Computed values

With r2SCAN+rVV10, we obtain for a (101) slab of NH₄ZnF₃ (#115) a surface energy per unit area of 0.61 J/m².
With r2SCAN+rVV10, we obtain for KMgHF₂ (#10) a cell volume per atom of 12.5 Å^3/atom.